Simulation summary

Task: estimate the r²SCAN result for CaNiRhP2 (I-4m2).
Answer: shear modulus 65.1 GPa, Young's modulus 168 GPa, Poisson ratio 0.29, density 5.87 g/cm³, hydrostatic bulk modulus 134 GPa and universal anisotropy index 0.38

Q: What does r²SCAN give for monoclinic ordered CaAuIn1.5Al0.5 (Cm)?
A: The colour CIELAB (L*) is 80, the colour CIELAB (a*) is 1, the colour CIELAB (b*) is -5 and the colour CIELAB (C*) is 5.

Q: What does r²SCAN give for orthorhombic NbVMn (Amm2)?
A: The formation energy is -0.07 eV/atom.

Task: estimate the r²SCAN result for monoclinic SrMg3In (P2_1/m).
Answer: nearest neighbours (Mg–In) 2.92 Å and nearest neighbours (Sr–In) 3.42 Å

Q: What does r²SCAN give for tetragonal Hf2PtGa2 (P4/mbm)?
A: The volume is 17.3 Å³/atom.

Q: What does r2SCAN+U give for orthorhombic Na2MnSi2O6 (Pnnm)?
A: The formation energy is -2.66 eV/atom.

Q: What does r2SCAN + SOC give for monoclinic N3H (Cc)?
A: The valence spin splitting is 0.00 meV and the conduction spin splitting is 1 meV.

Task: estimate the r²SCAN result for tetragonal Mg3AgAu2 (P4/mmm).
Answer: interband ε2 (3 eV) 2.8 and interband ε2 (5 eV) 3.0

Task: estimate the r²SCAN result for tetragonal MoPt12Ga3 (P4/mmm).
Answer: states at Fermi level with spin-orbit coupling 0.49 per eV per atom

Task: estimate the r2SCAN+rVV10 result for monoclinic RbCa2PuCl8 (P2/m).
Answer: magnetisation 0.16 T

Q: What does r²SCAN give for Ta2CoRhSn2 (Pm)?
A: The energy above hull is 14 meV/atom, the cohesive energy is 5.81 eV/atom, the density is 11.46 g/cm³ and the formation energy with spin-orbit coupling is -0.370 eV/atom.

Q: What does r2SCAN+U give for rhombohedral Rb2Pu(BO3)2 (R-3m)?
A: The nearest neighbours (B–O) is 1.38 Å, the nearest neighbours (Pu–O) is 2.24 Å and the nearest neighbours (Rb–O) is 2.95 Å.

Task: estimate the r²SCAN result for monoclinic NiRu2Rh2 (C2/c).
Answer: volume 13.1 Å³/atom

Task: estimate the r²SCAN result for orthorhombic Zr6Fe2Ga (Immm).
Answer: formation energy -0.10 eV/atom

Task: estimate the r²SCAN result for orthorhombic Hf3IrGa3 (Cmcm).
Answer: mean Bader charge (Hf) 1.46 e, mean Bader charge (Ir) -1.76 e and mean Bader charge (Ga) -0.88 e

Q: What does r2SCAN+U give for monoclinic FeCrO4F (C2/c)?
A: The electron density of states mass is 2.8 m_e, the effective density of conduction states at 300 K is 1.2e+20 per cm³, the distance to the next conduction band of its spin is 0.05 eV, the hole mass is 4.2 m_e, the hole density of states mass is 6.0 m_e and the effective density of valence states at 300 K is 3.7e+20 per cm³.